Simulation summary

Calculations on the C40 tantalum disilicide (101̄0) surface with r2SCAN meta-GGA yield a surface formation energy of 2.4 J/m².
With r2SCAN meta-GGA, we obtain for Mo3FeNi2C (space group Fd-3m) an enthalpy of formation of -0.1 eV atom⁻¹.
Measurements on Nb2O5 (phase not stated) find a band gap of 3.4 eV (n-type). Calculations on niobium pentoxide (Nb₂O₅) (space group C2/m, monoclinic) with HSE06 hybrid DFT yield a calculated electronic band gap of 4.1 eV.
With r²SCAN+rVV10, we obtain for Ni₂Zr₃S₆ (space group R3, rhombohedral) a D_calc of 4.84 g/cm³, an energy relative to the most stable decomposition products of -2 meV/atom and a cohesive energy per atom of 5.72 eV atom⁻¹.
With r2SCAN meta-GGA, we obtain for In₄Ga₃N₇ (space group P3₁, trigonal) a magnetic moment per atom of 0.0 Bohr magnetons per atom.
With r2SCAN meta-GGA, we obtain for B2 VRu a maximum atomic magnetic moment μ_max of 0.93 μ_B, a magnetization of 0.35 T and a magnitude of the spin polarisation of the Fermi-level density of states of 70 %.
With r2SCAN meta-GGA, we obtain for Ba₂BiAlO₆ (space group R3̄m, rhombohedral) a mean atomic volume of 14 Å³/atom.
Calculations on LiLaMg2 (space group P4/nmm) with anisotropic Eliashberg theory in r²SCAN yield a superconducting transition temperature from anisotropic Eliashberg theory with the r2SCAN functional of 0.0 K.
Calculations on NiVO₃ (space group P1̄, triclinic) with r²SCAN+U yield a calculated electronic band gap of 1.2 eV.
With r2SCAN meta-GGA, we obtain for the beta-ruthenium tetraphosphide (12̄1) surface a surface formation energy of 1.3 J/m².
With HSE06 hybrid DFT, we obtain for LiScPb (space group F4̄3m, cubic) an enthalpy of formation of -0.3 eV atom⁻¹.
Calculations on MoTeSe (space group P3̄m1, trigonal) with r²SCAN+rVV10 yield a magnetic moment per atom of 0.0 Bohr magnetons per atom.
With an optimally tuned hybrid (PBE-based), we obtain for (Se₂S₂)(SO₃F)₂ (space group P1̄, triclinic) a tuned short-range Hartree–Fock exchange fraction of 38.8 % and a spread of the Wannier function used for tuning of 0.82 Å².
With r²SCAN+U, we obtain for LaCuO₂ (space group Pa3̄, cubic) a D_calc of 6.57 g/cm³ and an energy relative to the most stable decomposition products of 151 meV/atom.
With r2SCAN meta-GGA, we obtain for La₃MgBi₅ (space group P6₃/mcm, hexagonal) a mean atomic volume of 31 Å³/atom.
With HSE06 hybrid DFT, we obtain for magnesium cobaltite (MgCo₂O₄) (space group Pnma, orthorhombic) a calculated electronic band gap of 3.9 eV.
With GW (G0W0@r²SCAN), we obtain for InO(NO₃) (space group P2/c, monoclinic) (start: r²SCAN) a calculated electronic band gap of 4.9 eV.
With Boltzmann equation in r²SCAN+U+rVV10, we obtain for NiAs₂O₆ (space group P3̄1m, trigonal) (temperature: 300) a mean fractional linewidth ⟨Γ/ω⟩ at T = 300 K from the r2SCAN+U phonon Boltzmann equation of 0.78 % and a relative contribution of phonon coherences to the lattice thermal conductivity at 300 K (BTE, r2SCAN+U) of 0.96 %.
Calculations on anti-CdI2-type silver oxide with r²SCAN+rVV10 yield a bulk modulus K of 118 GPa.
With r2SCAN meta-GGA, we obtain for Rb4Pt3S5 (space group Fmmm) a mean atomic volume of 27 Å³/atom.
Calculations on NiAl₉ (space group P4/mmm, tetragonal) with r2SCAN meta-GGA yield a magnetic moment per atom of 0.0 Bohr magnetons per atom.
With HSE06 hybrid DFT, we obtain for K₂CdZn₂GeTe₆ (space group C2/c, monoclinic) a calculated electronic band gap of 1.3 eV.
With r²SCAN+rVV10, we obtain for HfRu₂Ir₂Ga₃ (space group I4̄2d, tetragonal) a D_calc of 14.15 g/cm³, an energy relative to the most stable decomposition products of -23 meV/atom, a cohesive energy per atom of 6.23 eV atom⁻¹ and a D(EF) of 0.18 per eV per atom.
With a learned potential, on a structure that the potential relaxed and DFT didn't, we obtain for Li₄Os₈Rh₃ (space group P3̄m1, trigonal) a volume after relaxation with a machine-learning interatomic potential instead of DFT of 14.18 Å³/atom, a MLIP formation energy (MLIP-relaxed structure, no DFT relaxation) of 0.001 eV atom⁻¹ and a ΔE_MLIP vs. competing phases (MLIP-relaxed, not DFT-relaxed) of 50 meV/atom.
With r2SCAN meta-GGA, we obtain for the MgAl₃ (202̄1) surface (space group P3m1, trigonal) a surface formation energy of 0.8 J/m².
Calculations on Au₂Bi₃ (space group P6₃/mmc, hexagonal) with r²SCAN+rVV10, from the Fermi surface yield a directionally averaged Drude plasma energy of 5.91 eV.
With r2SCAN meta-GGA, we obtain for the YCoC₂ (211) surface (space group Amm2, orthorhombic) (NSP calculation) a surface formation energy of 1.9 J/m².
Calculations on ZnGaON (space group P3m1, trigonal) (temperature: 300) with r2SCAN meta-GGA yield a r2SCAN BTE lattice thermal conductivity along c at 300 K of 61.45 W/(m K).
With r²SCAN+rVV10, we obtain for CdInPS (space group R3m) an enthalpy of formation of -0.6 eV atom⁻¹.
Calculations on beryllium chloride (BeCl₂) (space group P2₁3, cubic) with PBE0 (remark: without LO-TO splitting) yield a highest Γ-point phonon frequency of 763 cm-1.
Calculations on TiWO₄ (space group P2₁/m, monoclinic) with HSE06 hybrid DFT (remark: without spin-orbit coupling) yield a calculated electronic band gap of 0.0 eV.
With r²SCAN+rVV10, we obtain for Cs₃AlBi₂ (space group P2₁/c, monoclinic) a bulk modulus K of 11 GPa.